Computed values

Calculations on polar o-Hf0.5Zr0.5O2 with 3.12% of the cations replaced by Sr and 1.56% of the O sites left vacant as compensation (clamped to the polar phase's (111) plane at -1% biaxial strain, in its own lowest orientation, one quasi-random Zr16Hf15SrO63 cell) with r2SCAN+rVV10 yield an effective coordination number of Sr of 6.3, a mean bond length of Sr of 2.433 Å, an effective coordination number of Hf of 6.7, a mean bond length of Hf of 2.122 Å, an effective coordination number of Zr of 6.7 and a mean bond length of Zr of 2.137 Å.